{"formula": "SrNi10P6", "sg": "Cmce", "xc": "r²SCAN", "formation energy [eV per atom]": -0.7}
{"formula": "AuSb2O6", "sg": "P42/mnm", "xc": "r²SCAN", "formation energy [eV per atom]": -1.0}
{"formula": "InGa2Te4", "sg": "P-42m", "xc": "r²SCAN+rVV10", "formation energy [eV per atom]": -0.3}
{"formula": "Cd2BiI", "sg": "I-42d", "xc": "r²SCAN+rVV10", "formation energy [eV per atom]": -0.2}
{"formula": "C14H24Ag2F4O4S4", "sg": "P-1", "xc": "r²SCAN+rVV10", "formation energy [eV per atom]": -0.4}
{"formula": "Zr2MoPd", "sg": "P4/mmm", "xc": "r²SCAN", "formation energy [eV per atom]": -0.3}
{"formula": "Ga2SeS2", "sg": "Cc", "xc": "r²SCAN", "formation energy [eV per atom]": -0.8}
{"formula": "RaU(PO4)2", "sg": "C2/c", "xc": "r²SCAN+U", "formation energy [eV per atom]": -3.1}